DFT results

Crystal	Symmetry	Theory	Remark	Result
BaCu$_3$Zn$_9$	C2/m	r2SCAN	-	free-carrier plasma energy without interband screening 5.04 eV; minimum unscreened plasma energy over polarizations 4.69 eV; lowest bulk plasmon energy 11.55 eV; plasmonic quality factor −ε$_1$/ε$_2$ at 633 nm 0.66; solar absorptance α$_s$ (opaque) 26 %; visible transmittance T$_{vis}$ at a film thickness of 10 nm 19 %
LiPuO2(AsO4)	P-1	r2SCAN	-	mean atoms-in-molecules (AIM) basin volume for Li 3.4 Å^3; mean atoms-in-molecules (AIM) basin volume for Pu 14.8 Å^3; mean atoms-in-molecules (AIM) basin volume for As 7.7 Å^3; mean atoms-in-molecules (AIM) basin volume for O 16.7 Å^3
Sr2Ga3Si	Fmmm	r2SCAN	-	elastic stiffness C11 149 GPa; elastic stiffness C12 12.3 GPa; elastic stiffness C13 28.1 GPa; elastic stiffness C22 92.1 GPa; elastic stiffness C23 13.0 GPa; elastic stiffness C33 150 GPa
BaCo2P2	I4/mmm	r2SCAN	-	K$_0$ 89 GPa
double perovskite Ba$_2$MnMoO$_6$	-	r2SCAN+U	-	V$_{zz}$ at the Ba nucleus 0.00 ×10²¹ V/m²; V$_{zz}$ at the Mn nucleus -0.014 ×10²¹ V/m²; EFG asymmetry parameter η at the Mn site 0.00; size of the Mn NMR quadrupolar coupling C$_Q$ 0.110 MHz; highest-frequency Mn NQR line 0.033 MHz; V$_{zz}$ at the Mo nucleus -0.03 ×10²¹ V/m²
CeSbO4Cl	C2/m	r2SCAN	-	effective mass of holes in the a direction 3.1 m0; m$_h$* (∥ b) 12 m0
Rb$_4$Ce$_3$ScTe$_8$	R-3m	r2SCAN+rVV10	-	net spin moment 0.00 μ_B/atom
ScTi$_4$Ni$_5$	P4/mmm	r2SCAN	-	shear modulus 48.2 GPa; Young's modulus of elasticity 131 GPa; Poisson's ratio 0.36; mass density 6.32 g/cm^3; bulk modulus 150 GPa; universal anisotropic index 0.30
SrPtO$_3$	P6$_3$mc	r2SCAN shifted to the HSE06 gap	-	threshold energy for direct absorption of 1 per micrometer 4.16 eV; calculated onset energy in excess of the band gap E$_g$ 0.50 eV; threshold energy for direct absorption of 10 per micrometer 4.52 eV; linear absorption coefficient (direct transitions, 589 nm) 0.00 per μm; maximum theoretical PV efficiency for a 0.5-micrometer-thick absorber (direct absorption only) 0.0 %
ordered LaGa$_{1.5}$Al$_{1.5}$	P-6m2	r2SCAN	-	gallium 4p occupation number per atom 2.1; mean energy of the filled gallium 4p states measured from the Fermi level -2.93 eV; aluminum 3p occupation number per atom 2.0; mean energy of the filled aluminum 3p states measured from the Fermi level -3.08 eV
Au$_2$HfAl	Fm-3m	r2SCAN	-	K$_0$ 158 GPa
SrIn2Ge2	P-3m1	r2SCAN	-	reflectance at 450 nm 59 %; reflectance at 550 nm 51 %; reflectance at 633 nm 49 %; reflectance at 650 nm 49 %
Pb3SbBr3	P21/m	r2SCAN+rVV10	-	calculated lowest direct energy gap with spin–orbit effects 0.30 eV
Lu$_2$Ru$_2$O$_7$	Fd-3m	r2SCAN	-	size of the Ru NMR quadrupolar coupling C$_Q$ 165 MHz; highest-frequency Ru NQR line 49.5 MHz
Ba3Lu2Zn5O11	F-43m	r2SCAN	-	V$_{zz}$ at the Ba nucleus -7.68 ×10²¹ V/m²; EFG asymmetry parameter η at the Ba site 0.59; size of the Ba NMR quadrupolar coupling C$_Q$ 43.8 MHz; highest-frequency Ba NQR line 23.1 MHz; V$_{zz}$ at the Lu nucleus -0.168 ×10²¹ V/m²; EFG asymmetry parameter η at the Lu site 0.00
CrPd6Te2	I4mm	r2SCAN	-	net spin moment 0.00 μ_B/atom
Hf$_3$PtAu$_2$Zn$_3$	P-62m	r2SCAN	-	plasma energy 3.42 eV; root-mean-square Fermi velocity 3.74 ×10⁵ m/s; ρλ 17.0 ×10⁻¹⁶ Ω m²; smallest principal plasma frequency 1.79 eV; maximum plasma energy ħω_p 5.35 eV; resistivity scaling figure of merit ρλ for the best axis 7.23 ×10⁻¹⁶ Ω m²
CdNpI$_6$	P-31m	r2SCAN+rVV10	-	m$_e$* (DOS) 8.4 m0; effective density of states in the conduction band at 300 K 6.1e+20 cm⁻³; energy separation to the next conduction band of the same spin 0.00 eV; effective mass of a hole (m*$_h$) 3.1 m0; density of states effective mass of holes 4.0 m0; N$_v$ at 300 K 2e+20 cm⁻³
PtPoBr2	P21/m	r2SCAN+rVV10	-	minimum Pt–Br interatomic distance 2.60 angstrom; minimum Pt–Po interatomic distance 2.67 angstrom; minimum Po–Br interatomic distance 3.02 angstrom
Nb$_2$MnCo$_3$	R-3m	r2SCAN	-	Fermi-level DOS projected onto Nb 4d orbitals (per eV per Nb atom) 1.02; Fermi-level DOS projected onto Mn 3d orbitals (per eV per Mn atom) 0.47; Fermi-level DOS projected onto Co 3d orbitals (per eV per Co atom) 0.86
Ta$_{10}$W	C2/m	r2SCAN	-	calculated band-gap energy 0.00 eV
Na2ZnPo2	Ibam	r2SCAN + SOC	-	r²SCAN energy gap with spin-orbit interaction 0.77 eV
K$_2$NaCrH$_6$	Fm-3m	r2SCAN	-	V$_{zz}$ at the K nucleus 0.00 ×10²¹ V/m²; V$_{zz}$ at the Na nucleus 0.00 ×10²¹ V/m²; V$_{zz}$ at the Cr nucleus 0.00 ×10²¹ V/m²; V$_{zz}$ at the H nucleus 0.73 ×10²¹ V/m²; EFG asymmetry parameter η at the H site 0.00; size of the H NMR quadrupolar coupling C$_Q$ 0.050 MHz
SmTeI	Pmmn	r2SCAN+rVV10	-	minimum Sm–I interatomic distance 3.09 angstrom; minimum Sm–Te interatomic distance 3.10 angstrom
mercury(II) molybdate	C2/c	HSE06	-	calculated band-gap energy 3.57 eV
Y2PtSe	Cmcm	r2SCAN	metallic, and in good metals electrons carry most of the heat	ratio of bulk modulus to shear modulus 2.58; longitudinal sound velocity 4.12 km s⁻¹; sound velocity v$_T$ (shear mode) 2.08 km s⁻¹; average sound velocity 2.34 km s⁻¹; Θ$_D$ 243 K; κ$_L$,min 0.56 W/(m K)
NiPdAu2O4	C2/m	r2SCAN+U	-	mean Bader charge on nickel atoms 1.35 e; mean Bader charge on palladium atoms 1.42 e; mean Bader charge on gold atoms 0.50 e; mean Bader charge on oxygen atoms -0.94 e
PaOSBr	R3m	r2SCAN+rVV10	-	ΔE$_f$ -2.49 eV atom⁻¹
Ag$_8$InAl$_2$	P-1	r2SCAN	-	plasma energy 6.07 eV; root-mean-square Fermi velocity 10.1 ×10⁵ m/s; ρλ 14.3 ×10⁻¹⁶ Ω m²; smallest principal plasma frequency 5.61 eV; maximum plasma energy ħω_p 6.36 eV; resistivity scaling figure of merit ρλ for the best axis 13.2 ×10⁻¹⁶ Ω m²
Hf6AuSb2	P-62m	r2SCAN	-	CIELAB lightness 77; a* coordinate in CIELAB color space 0.00; yellowness (b*) 3; chroma C* 3
MgSiF6	P-31c	r2SCAN	-	volume 10.6 Å³/atom
Na$_6$BaO$_4$	P4$_2$/nmc	r2SCAN + SOC	-	spin-orbit-induced spin splitting in the valence band 0.00 meV; valence-band spin-splitting constant 0.00 eV Å; magnitude of the conduction-band spin splitting 0.00 meV; conduction band spin splitting parameter α$_c$ 0.00 eV Å